1. RhAgSn4 (space group I4/mcm): r2SCAN ρλ product along the least favorable axis 34.5 ×10⁻¹⁶ Ω m²
2. HfZr2Rh2CuAl3 (space group Amm2): r2SCAN ρλ product along the least favorable axis 74.5 ×10⁻¹⁶ Ω m²
3. Y6IrSe3S2 (space group C2/m): r2SCAN ρλ product along the least favorable axis 41.5 ×10⁻¹⁶ Ω m²
4. Pd5InGe (space group P4/mmm): r2SCAN ρλ product along the least favorable axis 15.7 ×10⁻¹⁶ Ω m²
5. CaCo2AsP (space group I4mm): r2SCAN ρλ product along the least favorable axis 14.9 ×10⁻¹⁶ Ω m², current spin polarization 33 %
6. Sc2MnSi3 (space group P63/mmc): r2SCAN ρλ product along the least favorable axis 25.9 ×10⁻¹⁶ Ω m², current spin polarization 0.0 %
7. Ti3Pt3Zn2 (space group Immm): r2SCAN ρλ product along the least favorable axis 42.4 ×10⁻¹⁶ Ω m²
8. MnFeAl2 (space group Cmmm): r2SCAN ρλ product along the least favorable axis 23.1 ×10⁻¹⁶ Ω m²